First-principles data

At the RPBE-D3//r2SCAN+rVV10 level, HNMe2 adsorbed on amorphous HfO2 with 6.7 OH per nm² (molecular adsorbate, areal density 0.84 nm⁻²) (remark: not checked against measurements; one small patch, and a learned potential made the glass) shows an adsorption energy (negative if bound) of -1.20 eV.
According to RPBE-D3//r2SCAN+rVV10, iPrOH adsorbed on bare α-quartz SiO2(0001), closed by siloxane bridges (molecular adsorbate, areal density 0.70 nm⁻²) (remark: not checked against measurements) has an adsorption energy (negative if bound) of -0.34 eV.
According to r2SCAN+rVV10, MeOH adsorbed on bare CoSi2(111), ending in a Si-Co-Si trilayer (coverage 0.91 per nm², intact) (remark: not checked against measurements) has an adsorption energy (negative if bound) of -0.79 eV.
At the rev-vdW-DF2//r2SCAN+rVV10 level, SbMe3 adsorbed on hydroxylated α-Al2O3(0001), with 15.3 bridging OH per nm² (molecular adsorbate, areal density 0.73 nm⁻²) (remark: not checked against measurements) shows an adsorption energy (negative if bound) of -0.50 eV.
According to RPA@PBEsol//r2SCAN+rVV10, EtOH adsorbed on hydroxylated anatase TiO2(001), with 4.7 terminal OH per nm² (coverage 0.78 per nm², intact) (remark: not checked against measurements; the real surface's reconstruction is left out) has an adsorption energy (negative if bound) of -0.74 eV.
According to RPBE-D3//r2SCAN+rVV10, ZnEt2 adsorbed on Si0.5Ge0.5(100)-(2×1), with one Cl on each dimer atom (molecular adsorbate, areal density 0.82 nm⁻²) (remark: not checked against measurements; one random arrangement of the alloy; at best metastable, as a reacted form is lower in r2SCAN+rVV10) has an adsorption energy (negative if bound) of -0.35 eV.
According to optB88-vdW//rev-vdW-DF2, H₂O on Al-terminated RuAl(100) (remark: the same calculation in rev-vdW-DF2 missed its lab check) has an adsorption energy (negative if bound) of -0.60 eV.
At the optB88-vdW//rev-vdW-DF2 level, the SiH₂Cl₂/Mo(321) adsorption system (remark: the same calculation in rev-vdW-DF2 missed its lab check; some starts fell apart, so it may be short-lived) shows an adsorption energy (negative if bound) of -0.87 eV and a formation energy (against HCl(g), SiH4(g) and H2(g)) of -2.51 eV.
According to rev-vdW-DF2, ClF₃ on (1×1)-H/Ru(0001), H at fcc sites (molecular adsorbate, areal density 0.99 nm⁻²) (remark: not checked against measurements; at best metastable, as a reacted form is lower in r2SCAN+rVV10) has an adsorption energy (negative if bound) of -0.51 eV.
At the RPA@PBEsol//r2SCAN+rVV10 level, SiCl4 adsorbed on bare Si(111), with adatoms and rest atoms (2×2) (coverage 0.65 per nm², intact) (remark: not checked against measurements; at best metastable, as a reacted form is lower in r2SCAN+rVV10) shows an adsorption energy (negative if bound) of -0.39 eV.
According to ωB97M-V//r2SCAN+rVV10, iPrOH adsorbed on β-Si3N4(0001) with 6.0 F and 6.0 NH per nm² (molecular adsorbate, areal density 0.67 nm⁻²) (remark: not checked against measurements) has an adsorption energy (negative if bound) of -0.63 eV.
At the RPBE//rev-vdW-DF2 level, the CH₃C(CH₂)NH₂/Co(0001) adsorption system (remark: the same calculation in rev-vdW-DF2 missed its lab check) shows an adsorption energy (negative if bound) of -0.12 eV and a formation energy (against CH4(g), NH3(g) and H2(g)) of 3.52 eV.
At the r2SCAN+rVV10 level, GaEt3 adsorbed on bare Ti(0001) (coverage 0.84 per nm², intact) (remark: this method missed its lab check; the slab's magnetism is unchecked; the slab's magnetism is probably much exaggerated; at best metastable, as a reacted form is lower in r2SCAN+rVV10) shows an adsorption energy (negative if bound) of -2.36 eV.
According to rev-vdW-DF2, the SiH₂(CH₃)₂/Ni(111) adsorption system (remark: this method missed its lab check; some starts fell apart, so it may be short-lived) has an adsorption energy (negative if bound) of -0.31 eV and a formation energy (against CH4(g), SiH4(g) and H2(g)) of 0.16 eV.
At the optB88-vdW//rev-vdW-DF2 level, SiH3N(C(CH3)(NCH3))(CH3) adsorbed on Sc/Si-terminated ScSi(010) (axes c < a < b) (remark: the same calculation in rev-vdW-DF2 missed its lab check) shows an adsorption energy (negative if bound) of -2.46 eV and a formation energy (against CH4(g), NH3(g), SiH4(g) and H2(g)) of 1.71 eV.
According to ωB97M-V//r2SCAN+rVV10, CHF₃ on the 2×1 reconstructed Ge(100) surface terminated by one H per dimer atom (molecular adsorbate, areal density 0.78 nm⁻²) (remark: not checked against measurements) has an adsorption energy (negative if bound) of -0.23 eV.